Calculated properties

Q: What does r2SCAN+rVV10 give for the band of the bend of OH bonded to Ga and In (the higher in wavenumber of 2 such; one mode per cell) at the reacting site after the step O-Si(SiCl3)Cl2* + H2O → O-Si(SiCl3)Cl(OH)* + HCl (earlier: Si2Cl6 binds at O-H and loses Cl as HCl; SiCl3 = trichlorosilyl) on amorphous InGaZnO4 surface with 6.9 OH groups per nm² (simulation cell of 1.2 nm²) (remark: not checked against measurements; one small patch, and a learned potential made the glass; the product may have lower forms)?
A: The IR intensity per cell with the field normal to the surface is 4.5 km/mol.

Q: What does rev-vdW-DF2 give for atomic C on the Si-terminated C49-TiSi2(021) surface (axes a < c < b, 1.2 C atoms/nm², most stable site) (remark: the real surface would probably be partly covered by its own adatoms)?
A: The largest shift in a host atom's position is 0.16 Å and the host-lattice strain energy is 0.21 eV.

Task: estimate the G0W0@ωB97X-D3(BJ)//ωB97X-D3(BJ) result for gaseous MnCl3 (name: manganese trichloride) (remark: not checked against measurements).
Answer: IE of occupied level 19, numbered from the top with degenerate levels merged 25.1 eV

Task: estimate the HSE result for substitutional nitrogen on the oxygen site with additional hydrogen in the vicinity of the amorphous Al2O3/bixbyite In2O3(001) interface (located in bixbyite-type In2O3 at a distance of 7.2 Å from interface 1) (remark: one site in one model; the passivant doesn't stay bonded at the defect; its depth differs with its charge; this method missed its lab check).
Answer: isotropic N-14 hyperfine coupling constant of the atom with the largest spin density, charge state +5 44.2 MHz

Q: What does RPBE//r2SCAN+rVV10 give for the etch step (*O)3Si(OH) + HF(g) + NH3(g) → (*O)3SiF + H2O(g) + NH3(g) (HF replacing OH, with NH3 as the proton's relay) on amorphous SiO2 with 1.4 free OH per nm² (at the Si that starts bonded to O at 1.62, O at 1.64, O at 1.64 and O at 1.66 Å, whose 1.62 Å bond breaks, 1.45 nm² cell) (remark: r2SCAN+rVV10 missed its lab check on barriers; a higher saddle may lie on the way; a lower path may exist; one patch of a glass that a learned potential made; one site of one small amorphous model; other bonds change too; the barrier may be largely the molecule's release from another site; the saddle covers only part of the step; the surface is metastable, as it has a lower form)?
A: The activation energy from the adsorbed state is 1.17 eV, the E_TS (relative to separated reactants) is 0.03 eV and the effective barrier (largest energy rise from an earlier to a later state along the pathway, including desorption) is 1.21 eV.

Task: estimate the PBEsol on r2SCAN geometries result for an extra Si atom in amorphous Ni50Zr50 (relaxed from the largest voids, mean over sites) (remark: not checked against measurements; a learned potential made the glass).
Answer: dissolution energy relative to bulk Si -1.33 eV and saddle-point solution energy of the lowest-barrier hop vs. bulk Si -0.57 eV

Task: estimate the PBEsol on r2SCAN+rVV10 geometries result for a parallel-plate capacitor of wurtzite-type AlN(0001) with both Pt(111) plates grounded (8 cation planes thick, fcc Pt strained to fit the film, abrupt single-domain model, with 1/3 N removed and 1/3 O added for each outermost cation at its top interface, polarized away from the top interface) (remark: not checked against measurements; an electrode reconstructed; an electrode reconstructed in the reference capacitor; includes any change in the interface's reconstruction).
Answer: ΔE relative to the stoichiometric interface, N2 and O2 references at 0 K, uncorrected -3.43 eV per N replaced

Q: What does r²SCAN give for an interstitial N2 molecule in amorphous In-Ga-Zn oxide (In:Ga:Zn = 1:1:2) (mean over sites beside voids) (remark: a learned potential made the glass; not checked against measurements; a lower hop is often missed; one hop doesn't show how mobile it is)?
A: The lowest activation barrier ΔE‡ for single-step N2 migration (charge 0) is 1.87 eV.

Task: estimate the r²SCAN result for Be migration by the interstitial mechanism in MoC (P-6m2).
Answer: QTAIM charge of Be in the ground-state configuration 1.46 e, magnetic moment of Be in the lowest-energy state 0 Bohr magnetons, relaxation volume Ω_rel of the lowest-energy state 5.9 Å3 and nearest beryllium-carbon separation in the lowest-energy state 1.71 Å

Task: estimate the ωB97M-V/SMD//B3LYP-D4 result for aqueous-phase scission of the cadmium–tellurium bond in Cd(OH)(H2O)2-TeH (a molecular model for CdTe) by HCl (3 additional explicit water molecules, 1 M preassociated etchant, incoming ligand binds to the metal first) (remark: this method missed its lab check; a structure keeps a stray imaginary mode; includes the metal's uptake of water; the metal may hold too few waters).
Answer: ΔG_RC relative to isolated reactants (T = 25 °C) -75.0 kJ/mol, Gibbs energy of activation Δ‡G for TS1 measured from the isolated reactants (formation of the Cd-Cl bond, 25 °C) -68.3 kJ/mol, ΔG of the intermediate vs. separated reactants (bond intact, new ligand other than H2O on the metal, 25 °C) -90.4 kJ/mol, Gibbs free energy of TS2 (Cd–Te bond cleavage) relative to the separated reactants at 25 °C -33.4 kJ/mol and relative Gibbs energy of the post-reaction complex (25 °C, separated reactants as zero) -49.2 kJ/mol

Q: What does HSE06 on r2SCAN geometries give for a Ga atom (bonded to 5 O at 1.83 to 2.04 Å) in amorphous InGaZnO_x (In/Ga/Zn molar ratio 1/2/1) (non-defective cell, melt-quench realization 5) (remark: such values missed their lab check; a learned potential made the glass; the sign means little, as η is near 1)?
A: The ⁷¹Ga quadrupole coupling constant (C_Q) is -10.0 MHz.

Task: estimate the rev-vdW-DF2 result for NiCl on δ-Ni2Si(100) in the b < a < c setting, Ni-terminated, precovered with I (5.7 nm⁻²) (A = 1.05 nm²).
Answer: net adsorbate charge (Bader partitioning of the electron density) -0.36 e, Δφ on adsorption -0.02 eV and top harmonic vibrational frequency of the adsorbed species 248 cm-1